| formula | symmetry | system | functional | calculated energy gap [eV] |
|---|---|---|---|---|
| LaBO$_{3}$ | Pnma | (0 1 0) facet, 10.2 Å thin film | PBE+D3 | 3.85 |